Compound	Symmetry	Theory	Remark	Result
monoclinic ordered La₃GeTe₁.₅S₀.₅	C2/m	r²SCAN+rVV10	-	V_zz(Ge) 0.87 ×10²¹ V/m²; (V_xx − V_yy)/V_zz at the Ge site 0.89; Ge quadrupolar coupling constant C_Q (absolute value) 4.11 MHz; highest-frequency Ge NQR line 0.639 MHz; V_zz(S) -0.86 ×10²¹ V/m²; (V_xx − V_yy)/V_zz at the S site 0.26
monoclinic AgAl₃Y₆	P2₁/m	r2SCAN	-	average volume per atom 25.4 Å³/atom
monoclinic Ce₂Cs₂Se₆Sn	C2/m	r2SCAN	-	r2SCAN-calculated gap in the absence of spin-orbit effects 0.49 eV
cubic Li₉NS₃	Pm3̄m	r2SCAN	-	conduction-band effective mass 0.39 m0
trigonal Nb₂O₉Ra₃V	P3̄m1	r²SCAN+U	-	energy above the ground-state hull 0.0 meV atom⁻¹; ρ 8.22 g/cm3; formation energy E_f calculated with spin–orbit coupling (SOC) -3.112 eV/atom
triclinic C₁₂H₉ClFNO₃	P1̄	r²SCAN+rVV10	-	C24 1.8 GPa; C25 0.2 GPa; C26 13.8 GPa; C34 5.9 GPa; C35 5.3 GPa; C36 2.8 GPa
C12H14I2N2	P21/c	r²SCAN+rVV10	-	average volume per atom 11.4 Å³/atom
cubic Ba₂O₆PdY	Fm3̄m	r2SCAN	-	E_f -2.39 eV/atom
monoclinic Cs₂Se₆U₂Zr	C2/m	r²SCAN+rVV10	-	density of states at the Fermi level with spin-orbit coupling 0.14 per eV per atom
tetragonal Cu₄Si₃Sr₂Zn	P4̄m2	r2SCAN	-	ρλ product along the least favorable axis 17.6 ×10⁻¹⁶ Ω m²
Zr9Mo4Ru	P63/mmc	r2SCAN	-	interband contribution to ε_2 at 0.5 eV 127; interband contribution to ε_2 at 0.75 eV 74; interband contribution to ε_2 at 1 eV 56; interband contribution to ε_2 at 1.25 eV 43; interband contribution to ε_2 at 1.5 eV 36; interband contribution to ε_2 at 2 eV 28
monoclinic Ag₂As₃Se₆	C2/m	r2SCAN	-	average Bader charge of Ag 0.41 e; average Bader charge of As 0.62 e; average Bader charge of Se -0.45 e
rhombohedral Fe₉LaSc₂	R3̄m	r2SCAN	-	C11 184 GPa; C12 76.9 GPa; C13 75.8 GPa; C33 216 GPa; C44 55.7 GPa; C14 7.3 GPa
tetragonal OPYZn	P4/nmm	r2SCAN	-	conduction-band density-of-states effective mass 0.38 m0; effective density of states in the conduction band at 300 K 5.9e+18 cm^-3; energy difference between the first and second conduction bands 0.08 eV; effective mass of a hole (m*_h) 0.47 m0; m_dh* 2.6 m0; valence-band effective DOS at 300 K 1e+20 cm^-3
monoclinic CrS₃Tl₃	P2₁/m	r²SCAN+rVV10 shifted to the HSE06 gap	-	calculated absorption edge offset above E_g 0.88 eV; E_onset (direct absorption, α = 10/μm) 2.11 eV; α at 589 nm (direct transitions only) 9.8 per μm; ideal PCE at 0.5 μm absorber thickness (direct transitions only) 11.0 %
LaZrO2N	Pnma	r2SCAN	-	conduction-band effective mass 0.62 m0
BaMgIn2Al	I-4m2	r2SCAN	-	free-carrier plasma energy without interband screening 3.87 eV; minimum unscreened plasma energy over polarizations 2.58 eV; lowest plasmon energy 10.81 eV; plasmonic FOM (−Re ε/Im ε) at 633 nm 0.01; solar absorptance of an opaque sample 43 %; daylight transmission at 10 nm thickness 20 %
rhombohedral Cm₆TeO₁₂	R3̄	r2SCAN	-	shear modulus 61.7 GPa; modulus of elasticity in tension 161 GPa; Poisson's ratio ν 0.31; ρ 10.5 g/cm3; inverse volume compressibility 139 GPa; universal anisotropy index A^U 0.05
cubic H₄MgNiYb	P2₁3	r2SCAN	-	shear modulus 34.1 GPa; modulus of elasticity in tension 84.5 GPa; Poisson's ratio ν 0.24; ρ 5.99 g/cm3; inverse volume compressibility 54.2 GPa; universal anisotropy index A^U 0.19
triclinic AgMo₃O₁₆P₃	P1̄	HSE06	-	calculated band gap E_g 2.18 eV
Sc2TiNbGe2	P-4m2	r2SCAN	-	shear modulus 54.0 GPa; modulus of elasticity in tension 140 GPa; Poisson's ratio ν 0.29; ρ 5.56 g/cm3; inverse volume compressibility 112 GPa; universal anisotropy index A^U 2.3
rhombohedral Co₉Cr₂Ti	R3m	r2SCAN	-	⟨V_Bader⟩(Ti) 8.8 Å³; ⟨V_Bader⟩(Cr) 9.9 Å³; ⟨V_Bader⟩(Co) 11.7 Å³
rhombohedral CeCs₃Dy₃Se₈	R3̄m	HSE06	4f levels left out	calculated band gap E_g 1.93 eV
tetragonal Br₆Cs₂CuFe	I4/mmm	r²SCAN+U+rVV10	-	E_f -1.21 eV/atom
tetragonal IrRhTi₄	P4/mmm	r2SCAN	-	σ_abs/V for a small spherical nanoparticle in water at λ = 400–700 nm 11 μm²/μm³; σ_abs/V for a small spherical nanoparticle in water at λ = 700–1350 nm 3.6 μm²/μm³
triclinic BaGa₂Se₆Si	P1	r²SCAN+rVV10 shifted to the HSE06 gap	-	static index of refraction (electronic only) 2.51; electronic part of the relative permittivity (ε_el) 6.30; n at 589 nm 2.67; long-wavelength refractive-index anisotropy 0.076; optical anisotropy Δn (589 nm) 0.097; V-number 12
Zr5Co6Zn	Immm	r2SCAN	-	E_f -0.27 eV/atom
La2Ni4SbP3	P-4m2	r2SCAN	-	λ_dip (reflectance) 400 nm; R at the reflectance dip 37 %
monoclinic N₅OY₆	C2/m	r2SCAN	-	interband contribution to ε_2 at 3 eV 3.4; interband contribution to ε_2 at 5 eV 3.5
orthorhombic GaNb₄Rh₅	Pmmm	r2SCAN	-	Re(ε) at 633 nm -1.5; Im(ε) at 633 nm 31
Ba2Au3InGe4	P-4m2	r2SCAN	-	density of states at the Fermi level 0.33 per eV per atom
HfTa2N4	Cmcm	r2SCAN	-	hafnium 5d density of states at the Fermi energy per eV per hafnium atom 0.30; tantalum 5d density of states at the Fermi energy per eV per tantalum atom 0.77; nitrogen 2p density of states at the Fermi energy per eV per nitrogen atom 0.14